{"formula": "LiP2PdSr", "sg": "#119", "xc": "r2SCAN", "450 nm reflectance [%]": 32, "550 nm reflectance [%]": 33, "633 nm reflectance [%]": 30, "650 nm reflectance [%]": 29}
{"formula": "HfRhZr", "sg": "#107", "xc": "r2SCAN", "450 nm reflectance [%]": 53, "550 nm reflectance [%]": 59, "633 nm reflectance [%]": 57, "650 nm reflectance [%]": 56}
{"formula": "HfRhGa", "sg": "P-62m", "xc": "r2SCAN", "450 nm reflectance [%]": 53, "550 nm reflectance [%]": 51, "633 nm reflectance [%]": 46, "650 nm reflectance [%]": 45}
{"formula": "InNSr2Zn", "sg": "#11", "xc": "r²SCAN+rVV10", "450 nm reflectance [%]": 39, "550 nm reflectance [%]": 36, "633 nm reflectance [%]": 45, "650 nm reflectance [%]": 46}
{"formula": "Ga2SiTa5", "sg": "#140", "xc": "r2SCAN", "450 nm reflectance [%]": 45, "550 nm reflectance [%]": 48, "633 nm reflectance [%]": 51, "650 nm reflectance [%]": 52}
{"formula": "Au5InY4", "sg": "#123", "xc": "r2SCAN", "450 nm reflectance [%]": 44, "550 nm reflectance [%]": 56, "633 nm reflectance [%]": 59, "650 nm reflectance [%]": 60}
{"formula": "CaMg3Ni2", "sg": "#191", "xc": "r2SCAN", "450 nm reflectance [%]": 66, "550 nm reflectance [%]": 61, "633 nm reflectance [%]": 58, "650 nm reflectance [%]": 58}
{"formula": "Ba2Ga4MgZn3", "sg": "#115", "xc": "r2SCAN", "450 nm reflectance [%]": 54, "550 nm reflectance [%]": 53, "633 nm reflectance [%]": 48, "650 nm reflectance [%]": 50}